DFT results

| Formula | Space group | Method | Result |
|---|---|---|---|
| AuBaMg2Si | I4mm | r²SCAN | ΔEf -0.54 eV/atom |
| SrCaU2O8 | P2/m | r²SCAN | density ρ 7.649 g/cm^3; average nearest-neighbour interatomic distance 2.165 angstrom; lattice parameter a 6.456 angstrom; b lattice parameter 3.892 angstrom; c lattice constant 6.749 angstrom; ∠(a, c) of the conventional cell 110.5 ° |